When thermal-mode ALD of CoSi2, step 1 Co2(CO)8, step 2 SiH4, on the Si-terminated CoSi2(111) growth surface (doses: 10 Pa for 2 s then 100 Pa for 10 s, with 5 s purges) is calculated with a mean-field microkinetic model on RPBE//rev-vdW-DF2 (worse than guessing on published processes) (remark: this model missed its lab check; growth from the precursor alone may be false; the model has no sink for the precursor's carbon, so any that stays limits growth; no sign that the precursor is stable), the highest temperature of the ALD window, scanned from 50 to 400 °C is 300 °C.
When ion-pair production in the gas phase (e + InH2(OH) → InH(OH)⁺ + H⁻ + e) is calculated with B2GP-PLYP-D3(BJ)//ωB97X-D3(BJ) (remark: not checked against measurements), the 0 K thermochemical threshold energy is 9.43 eV.
We ran rev-vdW-DF2 on the reaction TaCl3* → TaCl2* + Cl* on Si-terminated TaSi2(10-12) (remark: this method missed its lab check; the surface itself rearranges; the saddle is mainly another motion than the bond's breaking) and found that its ETS − EIS, with the adsorbed reactant as initial state is 0.43 eV.
When the gas-phase oxidative addition PtCl2(CO) + CH4 → PtH(CH3)Cl2(CO) is calculated with transition-state theory with Eckart tunneling on PW6B95-D3(BJ)//ωB97X-D3(BJ) (remark: the same calculation in ωB97M-V missed its lab check on rates; may be far slower at low pressure), the log10(k∞/cm³ molecule⁻¹ s⁻¹) at 100 °C is -21.2, the log10(k∞/cm³ molecule⁻¹ s⁻¹) at 200 °C is -19.4, the log10(k∞/cm³ molecule⁻¹ s⁻¹) at 300 °C is -18.1 and the log10(k∞/cm³ molecule⁻¹ s⁻¹) at 400 °C is -17.2.
We ran transition-state theory on optB88-vdW//r²SCAN+rVV10 on TaCl5 adsorbed on a full inhibitor layer of aniline (bound by aniline → C6H6N* + ½ H2; 5.4 per nm²), less one molecule per cell, on clean (111) facet of Cu (A = 1.48 nm², P = 10 Pa) (remark: not checked against measurements; with estimated vibrations) and found that its log10 θeq of the intact molecule at 400 °C, neglecting reactions is -9.1.
When LuNiB4 (Pbam, #55) (r2SCAN-relaxed structure, c < a < b) is calculated with r²SCAN + Boltzmann transport with a constant relaxation time (remark: this method missed its lab check on Hall coefficients for a constant mean free path; the mean Hall coefficient's sign depends on the scattering that is assumed; so anisotropic that a polycrystal's value can lie far from the mean), the ordinary Hall effect (OHE) coefficient in a weak a-axis magnetic field at 295 K (negative for electrons) is -0.254 ×10⁻¹⁰ m³/C, the ordinary low-field Hall coefficient RH for B ∥ b at 295 K (negative for electrons) is -0.618 ×10⁻¹⁰ m³/C, the low-field ordinary RH (295 K, H ∥ c) is 3.78 ×10⁻¹⁰ m³/C and the ordinary Hall effect (OHE) coefficient averaged over orientations at 295 K (weak field, negative for electrons) is 0.970 ×10⁻¹⁰ m³/C.
When the gas-phase reaction Si2H6 → SiH3SiH2 + H is calculated with CCSD(T)//PBE0-D3(BJ) (remark: not checked against measurements), the enthalpy of reaction at 298 K is 371.6 kJ/mol.
When Si(nPr)Cl3 adsorbed on amorphous HfO2 with 6.7 OH per nm² (coverage 0.84 per nm², reacted: split into SiC3H7Cl2 (on O) and Cl (on Hf), 1 Si-Cl bond opened) is calculated with ωB97M-V//r²SCAN+rVV10 (remark: not checked against measurements; one small patch, and a learned potential made the glass; other products may be lower), the adsorption energy with surface reaction, referenced to the gas-phase molecule (exothermic negative) is -2.03 eV.
When a full inhibitor layer of benzoic acid (bound by PhCOOH + OH* → C7H5O2* + H2O) on amorphous SiO2 with 4.1 OH per nm² (1.45 nm² cell, 3.4 molecules per nm²) is calculated with HSE06-D3(BJ)//r²SCAN+rVV10 (remark: r2SCAN+rVV10 missed its lab check on layers' densities and losses; one patch of a glass that a learned potential made; the slab has a lower form), the average reaction energy per molecule is -0.11 eV and the reaction energy for refilling the vacancy left by the most weakly bound molecule is 0.03 eV.
When the reaction Hf* + 4 F* + TMEDA(g) → HfF4(TMEDA)(g) (TMEDA = tetramethylethylenediamine) at the added Hf atom (originally bonded to 6 F) on HfF4(100) + 1 HfF4 unit (1.52 nm² surface cell) is calculated with r²SCAN+rVV10 (remark: not checked against measurements), the total reaction energy per atom removed is -0.04 eV.
When the etch step (*N)2(*NH)SiF + CH3F(g) → (*N)2SiF2 + *NH(CH3) (CH3F breaking the Si-N back bond (to *NH)) on β-Si3N4(0001) surface with 6.0 F atoms and 6.0 NH groups per nm² (1.50 nm² surface cell) is calculated with HSE06-D3(BJ)//r²SCAN+rVV10 with a CCSD(T) cluster correction (remark: not checked against measurements), the E_ads of the reactant (negative if bound) is -0.33 eV and the energy change on forming the product from the separated reactants is 2.05 eV.
When SiMe3(NHSiMe3) adsorbed on bare Si(100), with buckled dimers (p(2×2)) (coverage 0.85 per nm², reacted: split into SiC3H9 (on Si) and SiC3H10N (on Si), 1 Si-N bond opened) is calculated with r²SCAN+rVV10 (remark: this method missed its lab check; other products may be lower), the adsorption energy with surface reaction, referenced to the gas-phase molecule (exothermic negative) is -2.57 eV.